First-principles data

crystal	system	theory	remark	¹⁷O NMR quadrupolar coupling parameter C_Q [MHz]
InGaZnO4 (amorphous, low density, 5.53 g/cm³)	O atom (bonded to 1 In, 1 Ga and 1 Zn; 3.11 Å from the defect) at an O vacancy holding two H (charge 0; as two H on metals; the missing O was bonded to 1 In and 2 Ga; nearest metals Ga at 1.6 Å, In at 2.2 Å, Ga at 2.5 Å, Zn at 2.9 Å and Ga at 3.6 Å)	LAK on r2SCAN geometries	such values missed their lab check; a learned potential made the glass	-4.03